According to DD-RSH-CAM, the Ni_{Al} defect in ordered Ga0.5Al0.5Sb in P-4m2, tetragonal (ordered alloy) (remark: this charge state isn't settled) has a closest nickel–antimony distance, charge state -1 of 2.64 Å and a Δr(Ni) from the lattice site, q = -1 of 0.10 Å.

According to hybrid DFT (HSE06), F on O's site in amorphous In-Ga-Zn oxide (In:Ga:Zn = 1:3:2) (at an O site originally bonded to Ga at 1.85 Å, Ga at 1.87 Å, Ga at 1.89 Å) (remark: a learned potential made the glass; not checked against measurements; one site in one model; one of its charges may have a lower form; the ion has left its site, so it's more like an interstitial near a neutral vacancy) has a (−/+) charge transition level below the CBM of -0.21 eV.

At the PBEsol ΔSCF on HSE06 geometries level, an Al atom (bonded to 4 O at 1.76 to 1.95 Å and 1 Zr at 3.20 Å; 1.8 Å from the defect's centre; 1.0 Å into the amorphous Al2O3 from the interface) at an O vacancy (charge +1; spin moment 1 μB; 0.5 Å into the amorphous Al2O3 from the interface) in a stack of all-amorphous ZrO2-on-Al2O3 stack (remark: atoms' shifts narrowly missed their lab check; one small model of the interface; the mean of any spin-split line; includes a move of the unpaired electrons, which photoemission may not show; the frozen core made Al's shifts 12% off in test molecules) shows an Al 2p XPS peak shift toward higher binding energy from the average position inside the amorphous Al2O3 before the defect is introduced of -0.70 eV.

According to DFT (r2SCAN), a near-interface H_i at the GaN(0001)/pseudomorphic Al0.5Ga0.5N interface (0.1 Å into the Al0.5Ga0.5N from interface 2, the N face, (000-1), of GaN against Al0.5Ga0.5N, bonded to 1 Ga + 1 N at charge +1, bonded to 2 Al + 1 Ga at charge -1) (remark: one site in one model; one charge is only metastable; the same calculation in HSE06 missed its lab check) has an Et − Ev (+1/0), GaN of 2.93 eV.

According to DFT-PBEsol, adsorbed atomic O on the (110) surface of NiAl in Pm-3m (unreconstructed, with the step along [1-11], on the vicinal (5 4 -1) surface with terraces 10.5 Å wide, one O per 9.9 Å of step, with O in the terrace's middle, bonded to 2 Al of the terrace and 1 Ni of the terrace) has an adsorbate height above the unrelaxed terrace (lower of 2 distinct values) of 1.11 Å, a height above the unrelaxed terrace, the higher of its 2 distinct values of 1.12 Å, a minimum O–Al separation (smallest of its 2 different values) of 1.80 Å and a distance from oxygen to the closest aluminum atom (greater of 2 distinct values) of 1.81 Å.

According to PBE0-D3(BJ)//ωB97X-D3(BJ), the gas-phase formation of Co(C2H5)(CO)3 and Al(CH2CHCH2)(C2H5)2 from Co(CH2CHCH2)(CO)3 and Al(C2H5)3 via ligand exchange (remark: not checked against measurements; a lower saddle may exist) has a relative enthalpy ΔH of the singlet TS in step 2 of 2 at 298 K (separated reactants as zero) of 48.7 kJ/mol.

At the transition-state theory on RPBE-D3(0) on r²SCAN+rVV10 geometries level, one N atom on isolated graphene with one C6 ring removed and the dangling bonds of its 6 rim carbons each saturated by one H (remark: not checked against measurements; bonds of the sheet break open; rough, by a factor of ten or more; no tunnelling) shows a log10 k (k in s⁻¹) for crossing the sheet's penetration barrier at 25 °C, starting from the landing site of 2.2 and a log10 k (k in s⁻¹) for crossing the sheet's penetration barrier at 400 °C, starting from the landing site of 8.2.

At the DFT (r2SCAN) level, the Sb_{N} defect in 2H-aluminium nitride (net magnetization 3 μB (q = +3), 2 μB (q = +2)) (remark: the spin is unsure) shows a configuration coordinate displacement ΔQ for the +3/+2 transition of 1.42 amu^½ Å and a peak atomic displacement for the +3/+2 charge-state pair of 0.09 Å.

According to r²SCAN on HSE06 geometries, the Mn_{Ge} defect in rutile germanium(IV) oxide (charge 0, spin 3/2, about D2h symmetry, nucleus: Mn with 6 O at 1.88 to 1.91 Å, part of the defect and with the most spin) (remark: not checked against measurements) has a manganese-55 quadrupolar coupling constant of -13.6 MHz.

At the rev-vdW-DF2 level, atomic H on Al–Co-terminated CoAl(110) in the presence of 6.6 adsorbed CO per nm² (lateral cell area: 0.91 nm²) (remark: this method missed its lab check on clean surfaces) shows a formation energy w.r.t. H2 gas of -0.36 eV and a coverage-induced change in adsorption energy from the clean surface (positive if weaker) of 0.38 eV.

According to HSE06-D3(BJ)//r²SCAN+rVV10, the etch step HBr(g) → Br (on 1 Hf) + H (on 1 O), with the surface's Hf-F and Hf-F formed, and O-Hf and Hf-F parted (HBr splitting its H-Br bond, starting over Hf and O) on m-HfO2(-111) fluorinated to 18.3 F per nm² (A = 1.31 nm² per surface cell) (remark: not checked against measurements; the surface is metastable, as it has a lower form) has a reactant adsorption energy before reaction (negative means binding) of -0.38 eV and a reaction energy from the separated reactants to the product of 0.59 eV.

According to DFT-PBEsol, a single Au adatom on monolayer WS2 under 1.5% of biaxial tension (remark: the same calculation in r2SCAN+rVV10 missed its lab check on metal adatoms) has an E_ads (vs. isolated atom, negative = bound) of -0.922 eV.

According to r²SCAN+rVV10, a single Ru adatom on two layers of pseudomorphic Rh on Cu(111) (remark: not checked against measurements; a lower site may have been missed; the adatom is metastable, as it's lower once it enters or rearranges the surface; a lower route may have been missed; the adatom is partly embedded, or the surface buckles under it; probably depends on the cell's size; functionals disagree on its spin; the slab's magnetism may be an artefact; the added element's arrangement is assumed) has an Ea for hopping along the fast-diffusion direction of 0.285 eV and an adatom migration barrier for hopping in the second most favorable direction of 0.394 eV.

At the B3LYP-D4/C-PCM level, the first transition state in the aqueous cleavage of the Hf-O bond of Hf(OH)3-OTi(OH)3 (a cluster model of doped or mixed HfO2) by F⁻ (3 further explicit waters, etchant at 1 mol/L, a path on which the metal first binds the new group; at this point: Hf-F forms) shows a magnitude of the imaginary wavenumber of 106 1/cm and a forming Hf–F bond distance of 2.776 Å.

According to LAK on r²SCAN geometries, an O atom (bonded to 1 In and 3 Zn; 2.82 Å from the defect) at interstitial H (charge -1; as H on metal; nearest metals Zn at 1.6 Å, Zn at 1.9 Å, In at 2.0 Å, Zn at 2.2 Å and In at 3.4 Å) in amorphous In-Ga-Zn oxide (In:Ga:Zn = 5:1:6) (remark: such values missed their lab check; a learned potential made the glass; usually not the lowest form at this charge) has a nuclear quadrupole coupling constant C_Q of ¹⁷O of -1.25 MHz.

At the HSE06 on r²SCAN+rVV10 geometries level, 2H-WSe2:Br (P63/mmc, [Br] = 6.7×10²⁰ cm⁻³, 2.08% of Se sites) (non-SOC calculation, bulk layered phase, ordered array of charge-neutral dopants, undoped lattice constants from r2SCAN+rVV10) (remark: not checked against measurements; its carriers are neither clearly free nor bound) shows a folding-corrected conduction band slope dE/dk relative to the undoped band's, at the energy one electron per dopant would fill up to of 0.95, a retained spectral weight (unfolded conduction band, at the level for 1 electron/dopant) of 83 %, a fraction of conduction-band weight on bromine at the level one electron per dopant would fill to of 2.3 % and a contribution of the replaced host atom to the conduction band before doping, at the Fermi level for one electron per dopant of 0.5 %.

At the DFT (r2SCAN) level, chromium at the Σ5 (310)[001] symmetric tilt grain boundary in fcc rhodium (substitutional at the most compressed Rh site, one solute per 0.91 nm²) (remark: this method missed its lab check) shows an E_seg relative to a substitutional site in bulk Rh (negative if bound) of -0.09 eV.

At the r²SCAN+rVV10 level, F2 adsorbed on chlorinated rutile TiO2(110), with 2.6 terminal Cl and 2.6 bridging Cl per nm² (coverage 0.87 per nm², reacted: split into 2 × F (on Ti), 1 F-F bond opened) (remark: not checked against measurements; depends on the slab's thickness; other products may be lower) shows an energy of reactive adsorption from the gas phase, negative for exothermic adsorption of -5.35 eV.

At the DFT (r2SCAN) level, an O atom (bonded to 2 Ga and 1 Zn at 1.83 to 2.00 Å) (the higher in coupling of 2 such) in Ga-Zn-O in the amorphous phase (Ga:Zn at. ratio 5:1) (melt-quench model no. 5, without defects) (remark: such values missed their lab check; a learned potential made the glass) shows a nuclear quadrupole coupling constant C_Q of ¹⁷O of 6.30 MHz and an electric-field-gradient (EFG) asymmetry η of 0.35.

At the r²SCAN+rVV10 level, a shorted metal/Al0.86Sc0.14N/metal structure ((0001)-oriented wurtzite film, Co(0001) electrodes) (ordered-alloy slab of 8 cation planes, minority cations forming zigzag chains, hcp Co strained to be commensurate with the slab, abrupt single-domain approximation) (remark: not checked against measurements; an electrode reconstructed) shows a through-thickness electric field in the film (positive along P, negative against it) of 1.1 MV/cm.

At the CCSD(T)//ωB97X-D3(BJ) level, the gas-phase dipolar dissociation e⁻ + Ru(CO)3(PH3) → Ru(CO)3⁻ + PH3⁺ + e⁻ (remark: not checked against measurements; some of this molecule's thresholds have a large triples correction) shows a 0 K thermochemical limit for the reaction of 9.62 eV.

At the DFT (LDA) level, Ruddlesden-Popper Sr3Ti2O7 ((001) film at -1% biaxial strain, space group I4/mmm, the ideal Ruddlesden-Popper cell's axes a ≤ b) (remark: the same calculation in r2SCAN+rVV10 missed its lab check; its symmetry isn't settled; r2SCAN+rVV10 missed a lab check of how strain shifts anatase's soft mode) shows a soft-mode fraction of the ionic dielectric constant along a of 0.62 and a soft-mode fraction of the ionic dielectric constant along b of 0.62.

At the rev-vdW-DF2 level, the band of the umbrella of CH3 bonded to C (2 modes per cell) at the reacting site after the step O-SiMe3* + AlMe2(OiPr) → O-AlMe(OiPr)* + SiMe4 (earlier: SiMe3(NMe2) binds at O-H and loses NMe2 as HNMe2) on α-cristobalite SiO2(101) with a single-silanol density of 4.9 nm⁻² (A_cell = 1.6 nm²) (remark: not checked against measurements; the product may have lower forms) shows an out-of-plane IR intensity per cell of 11 km/mol.

At the harmonic transition-state theory on optB88-vdW//rev-vdW-DF2 level, the reaction IrCp(CO)2* → Ir(cyclo[CCHCHCHCH])(CO)2* + H* on Ir(111) precovered with 1.2 (Cp) per nm² (1.61 nm² cell) (remark: the same calculation in rev-vdW-DF2 missed its lab check on clean surfaces' barriers; may be too fast, as any rise to the separated fragments isn't counted) shows a log10 of the reactive uptake coefficient at 300 °C, excluding site blocking by the layer of 0.0.

At the r²SCAN+rVV10 level, a surface Co atom (bonded to 9 Co, and to W of the adsorbate; level with the adsorbate-free surface's top heavy atom; one of 2 alike) beside the adsorbed product of the step W(CO)5* → W(CO)4* + CO* (earlier: W(CO)6 dissociates at its bond to CO) on bare Co(0001) (coverage 1.19 per nm²) (remark: the product may have lower forms) shows a min. Co-Co bond distance of 2.40 Å, a longest Co–Co bond of 2.53 Å and an interatomic distance of the Co-W bond (substrate to adsorbate) of 2.60 Å.

According to rev-vdW-DF2, an ordered monolayer of the thiol C6H6S (R-SH → RS* + ½ H2, R = phenyl) on bare Pd(111) (3.81 molecules per nm², 2 per cell) (remark: this kind of calculation missed its lab check; r2SCAN+rVV10's magnetism here may be an artefact; such changes were mostly too negative) has a work function shift ΔΦ on coating of -1.65 eV.

At the r²SCAN+rVV10 level, the reaction GeH2(g) + Cl* → GeH2Cl* (insertion in a surface bond) at a surface Sn atom next to Ge on Ge(001)-(2×1)-Cl surface (lateral cell area of 2.56 nm²) (remark: not checked against measurements) shows a reactant adsorption energy (negative if bound) of -1.49 eV and a reaction energy relative to the separated reactants of -2.36 eV.

According to binary-encounter-Bethe (BEB) theory on G0W0 levels//ωB97X-D3(BJ), gaseous COS (name: carbonyl sulfide) (remark: not checked against measurements) has a total electron-impact ionization cross section Q_ion(100 eV) of 6.09 Å², a total electron-impact ionization cross section Q_ion(200 eV) of 4.92 Å², a total electron-impact ionization cross section Q_ion(500 eV) of 2.93 Å² and a total electron-impact ionization cross section Q_ion(1000 eV) of 1.79 Å².

At the optB88-vdW//rev-vdW-DF2 level, HCHO* dissociation to CH2* + O* on N(CH3)2/Mo(110) with 4.5 N(CH3)2 species/nm² (lateral cell area: 1.12 nm²) (remark: the same calculation in rev-vdW-DF2 missed its lab check on clean surfaces' barriers; the layer rearranges into a higher form than its reference, and a lower one may exist; any barrier to entering the layer is left out) shows an Ea,app (from the gas-phase reactant) of -1.17 eV.

According to PBE0-D3(BJ)/SMD//B3LYP-D4, the aqueous cleavage of the Si-Si bond of SiHF2-SiH3 (a cluster model of silicon) by acid hydrolysis with H3O⁺ (3 further explicit waters, etchant at 1 mol/L, associative path) (remark: this method missed its lab check; probably too high, as the hydronium must stay beside the bond) has a Δ‡G at 25 °C (greatest increase from the reactants or any preceding local minimum) of 147.0 kJ/mol and a lg(k/s⁻¹) per bond from Eyring theory at 25 °C and c(etchant) = 1 mol/L of -13.0.

According to RPBE on rescaled r²SCAN geometries, diffusion of interstitial He in Al (aluminium) in Fm-3m, cubic (remark: not checked against measurements) has a migration energy for three-dimensional diffusion excluding zero-point energy of 0.11 eV and a 3D diffusion barrier with r2SCAN zero-point correction of 0.07 eV.

At the hybrid DFT (HSE06) level, the Hg_{Mg} defect in MgO (magnesium monoxide) in Fm-3m, cubic (net magnetization 0 μB (q = 0), 1 μB (q = -1)) (remark: such values missed their lab check) shows an E(q = 0, Req of q = -1) − E(q = 0, Req of q = 0) of 1.26 eV, a HR factor, q = 0, starting at the q = -1 geometry of 17, a ħΩ (charge 0, 0/-1 configuration coordinate) of 71 meV, an E(q = -1, Req of q = 0) − E(q = -1, Req of q = -1) of 1.13 eV, a HR factor, q = -1, starting at the q = 0 geometry of 15 and a ħΩ (charge -1, 0/-1 configuration coordinate) of 67 meV.